Crystal; Space group; System; Functional; Remark; N(E) within ~0.2 eV of E_F [states/eV per atom]
Au2Sn2Sb; Cmc21; (010) facet, slab thickness = 6.3 Å; HSE06; doubtful; 0.437